{"formula": "aluminum-doped wurtzite Zn0.67Mg0.33O (12.5% of the cation sites) with 6.25% compensating cation vacancies", "case": "zero pressure, one Zn23Mg16Al6O48 SQS", "xc": "GGA-PBEsol", "remark": "the same calculation in r2SCAN+rVV10 missed its lab check", "ion-clamped dielectric constant perpendicular to c": 3.70, "electronic dielectric constant along [0001]": 3.80}
{"formula": "bare (001)-oriented monoclinic HfO2 surface", "case": "ordered monolayer of the amine C4H11N (R-NH2 → RNH2*, R = butyl), molecular coverage 3.79 nm⁻², 1 per periodic cell", "xc": "optB88-vdW on rev-vdW-DF2 geometries", "remark": "not checked against measurements", "SAM formation energy per molecule vs the unfunctionalized surface and gas-phase precursor (negative if exothermic) [eV]": -2.02}
{"formula": "clean RuAl(110) surface", "case": "C atom (in CH3; bonded to 3 H, and to 2 Ru of the surface) of reacted SiMe3F (split into C2H6FSi (on Ru) and CH3 (on Ru)), adsorption density 1.00 nm⁻²", "xc": "r2SCAN on r2SCAN+rVV10 geometries", "remark": "other products may be lower", "net Bader charge of the carbon atom in the ground state [e]": -0.33, "Bader charge on core-ionised C, counting the hole's positive charge [e]": -1.11, "adsorbate's uptake of Bader electrons in response to core ionisation (overstates the charge transfer)": 0.72}
{"formula": "amorphous indium gallium zinc oxide with an atomic ratio of In:Ga:Zn = 2:1:1", "case": "Zn atom (neighbours O at 1.91, 2.02, 2.02 and 2.08 Å; nearest metal In at 3.10 Å; 2.41 Å from the defect) at interstitial H (charge +1; as a hydroxyl; nearest metals Zn at 2.4 Å, In at 2.6 Å, Zn at 2.6 Å, Ga at 2.7 Å and In at 2.8 Å)", "xc": "HSE06 on r2SCAN geometries", "remark": "such values missed their lab check; a learned potential made the glass; includes a lasting rearrangement of the glass", "electric quadrupole interaction constant C_Q(⁶⁷Zn) [MHz]": 21.9, "electric field gradient asymmetry parameter": 0.56}
{"formula": "bare (110)-oriented molybdenum surface", "case": "surface Mo atom (bonded to 10 Mo, and to O of the adsorbate; 0.1 Å above the adsorbate-free surface's top heavy atom; one of 3 alike) beside reacted CO2 (split into O (on Mo) and CO (on Mo)), adsorption density 0.89 nm⁻²", "xc": "r2SCAN ΔSCF on r2SCAN+rVV10 geometries", "remark": "other products may be lower", "Mo 3d5/2 BE (vs. E_F, one-point calibration to experiment) [eV]": 228.02, "Mo 3d5/2 binding energy shift relative to the substrate peak [eV]": 0.12, "initial-state component of the Mo 3d5/2 binding energy shift with respect to the substrate line [eV]": 0.28, "final-state (screening) contribution to the Mo 3d5/2 binding energy shift from the substrate line [eV]": -0.16}
{"formula": "gas-phase reaction SiI3OCH(CH2N(CH3)2)(CH3) → CH3N(CH3)CH2CHCH2 + SiI3OH", "xc": "RPBE//PBE0-D3(BJ)", "remark": "the same calculation in ωB97M-V missed its lab check on main-group barriers", "activation enthalpy at 298 K (one step) [kJ/mol]": 170.4}
{"formula": "Ni5Ga3", "sg": "Cmmm", "case": "r2SCAN structure, axes c < a < b", "xc": "LAK", "a-axis ρ₀λ figure of merit in the constant-mean-free-path approximation [×10⁻¹⁶ Ω m²]": 11.0, "resistivity–mean free path product for transport along b, constant-λ approximation [×10⁻¹⁶ Ω m²]": 17.4, "ρλ along the c axis at constant λ [×10⁻¹⁶ Ω m²]": 12.7, "resistivity-mean free path product ρλ in the constant-λ approximation (from the orientationally averaged conductivity) [×10⁻¹⁶ Ω m²]": 13.2}
{"formula": "gas-phase abstraction Al(CH3CH(CH3)O)(CH3)2 + CH3 → Al(CH3CH(CH3)O)(CH2)(CH3) + CH4", "xc": "ωB97X-D3(BJ)", "Hirshfeld partial charge on the Al atom of the first product [e]": 0.58, "new C–H bond length in the second product [Å]": 1.10, "Mayer bond order (MBO) of the newly formed C–H bond in the second product": 1.00, "net charge on C in the second product from Hirshfeld population analysis [e]": -0.17}
{"formula": "a-ZrO2/a-Al2O3 stack", "case": "Al atom (bonded to 4 O at 1.78 to 1.92 Å; 2.1 Å from the defect's centre; 0.1 Å into the amorphous Al2O3 from the interface) at an O vacancy (charge +2; 0.6 Å into the amorphous ZrO2 from the interface) in a stack", "xc": "PBEsol ΔSCF on HSE06 geometries", "remark": "atoms' shifts narrowly missed their lab check; one small model of the interface; includes a wider rearrangement of the stack; the frozen core made Al's shifts 12% off in test molecules", "change in the same atom's Al 2p binding energy on introducing the defect [eV]": 0.79, "initial-state Al 2p binding energy shift relative to the same atom in the defect-free structure [eV]": 0.76, "contribution of final-state screening to the aluminum 2p XPS shift compared with the same atom without the defect [eV]": 0.03}
{"formula": "H-covered Si(001)-(2×1) with rebonded SB step edges, apart from the reacting sites", "case": "reaction SiCl4(g) → SiCl3* + Cl* (dissociative adsorption) at the two atoms of the upper terrace's last dimer (bare Si and bare Si), A = 4.73 nm² per surface cell", "xc": "transition-state theory on r2SCAN+rVV10", "remark": "this method missed its lab check on barriers; a barrierless path may exist", "log10 of the gas-surface reaction rate in s⁻¹ per free site at a reactant gas pressure of 1 Torr and 400 °C": 0.6, "log10 of the gas-surface reaction rate in s⁻¹ per free site at a reactant gas pressure of 1 Torr and 600 °C": 0.9, "log10 of the gas-surface reaction rate in s⁻¹ per free site at a reactant gas pressure of 1 Torr and 800 °C": 1.2, "log10 of the gas-surface reaction rate in s⁻¹ per free site at a reactant gas pressure of 1 Torr and 1000 °C": 1.4, "log10(k/s⁻¹) from the adsorbed state at 400 °C": 8.9, "log10(k/s⁻¹) from the adsorbed state at 600 °C": 9.7}
{"formula": "the gas-phase dissociative electron attachment e⁻ + LaH3 → LaH2 + H⁻", "xc": "ωB97M-V//ωB97X-D3(BJ)", "remark": "not checked against measurements", "thermochemical threshold at 0 K [eV]": 2.23}
{"formula": "W", "sg": "Im-3m", "case": "Cl at a vacancy trap site, equilibrated vacancies, P_HCl = P_H2 = 1 bar, provided no compound phase forms", "xc": "PBEsol on rescaled r2SCAN geometries", "remark": "not checked against measurements", "common logarithm of the equilibrium Cl-to-host atom ratio in solid solution at 100 °C": -68.3, "common logarithm of the equilibrium Cl-to-host atom ratio in solid solution at 400 °C": -39.6, "common logarithm of the equilibrium Cl-to-host atom ratio in solid solution at 800 °C": -26.2}
{"formula": "splitting of chemisorbed CH3CHCH2 into adsorbed CH3CHCH and a hydrogen adatom on Si-terminated WSi2(112) with the tetragonal structure", "xc": "harmonic transition-state theory on rev-vdW-DF2", "remark": "this method missed its lab check on barriers", "base-10 logarithm of the forward reaction rate constant in s⁻¹ at 200 °C": 2.6, "base-10 logarithm of the forward reaction rate constant in s⁻¹ at 300 °C": 4.4, "base-10 logarithm of the forward reaction rate constant in s⁻¹ at 400 °C": 5.7, "log10 of the backward rate constant in site⁻¹ s⁻¹ at 300 °C and unit coverages": 2.4, "log10 of the probability of reaction per surface impingement from the gas at 300 °C": -2.4}
{"formula": "InGaZnO4 (amorphous)", "case": "In atom (with a share of the trapped electrons; neighbours O at 2.08, 2.19, 2.27 and 2.47 Å; nearest metal In at 2.82 Å; 1.87 Å from the defect) at an O vacancy (charge 0; the missing O was bonded to 3 In and 1 Ga; nearest metals In at 1.9 Å, In at 2.0 Å, In at 2.5 Å, Ga at 2.5 Å and Ga at 2.9 Å)", "xc": "r2SCAN ΔSCF", "remark": "not checked against measurements; a learned potential made the glass", "In 3d chemical shift in binding energy, referenced to the average of all In sites in the defect-free film [eV]": -0.45}
{"formula": "Ru (0001), bare", "case": "reaction HfCp(NMe2)3 → C11H22HfN3* + H* (by C-H scission; HfCp(NMe2)3 = (cyclopentadienyl)tris(dimethylamido)hafnium) at a full inhibitor layer of thiophene (bound by thiophene → C4H4S*; 2.5 per nm²), less one molecule per cell,, A = 1.57 nm², P = 10 Pa", "xc": "transition-state theory on r2SCAN+rVV10", "remark": "not checked against measurements; assumes that the H is carried off; with estimated vibrations", "log10 of net reaction events per site per second at 150 °C, disregarding competing reactions": 4.1, "log10 of net reaction events per site per second at 250 °C, disregarding competing reactions": 3.0, "log10 of net reaction events per site per second at 350 °C, disregarding competing reactions": 1.5}
{"formula": "β-Ga2O3", "case": "nickel incorporated on the gallium sublattice, charge 0, spin 1/2, on the Ga site with 6 O at a mean 2.00 Å, about C1 symmetry, nucleus: Ni with 6 O at 1.89 to 2.12 Å, part of the defect and with the most spin", "xc": "PBEsol on HSE06 geometries", "remark": "transition-metal guests' couplings missed their lab check; the orbital term is left out, and may be large", "⁶¹Ni anisotropic hyperfine interaction constant b (A_∥ = a + 2b) [MHz]": -66.2}